Simulation summary

NaNbO3 (space group R3m)
functional: PBE0@PBE
calculated band gap: 4.94 eV
experimental value: NaNbO3 (perovskite, Pbcm): band gap 3.3 eV

ordered Zr0.2Ti0.8N(001) (space group Immm), 22.7 Å thin film
functional: MACE-MPA-0 (machine-learned potential)
surface energy: 2.40 J m⁻²

ordered SnSSe0.75Te0.25 (space group P3m1), neutral Sn_S center (site 3 of 4), supercell of 36 atoms
functional: DFT (LDA)
N(E) within ~0.4 eV of EF: 0.297 states/eV per atom

HfZrS4 (space group C2/m), sheet, 2 layers
functional: HSE06@PBE
calculated band gap: 1.98 eV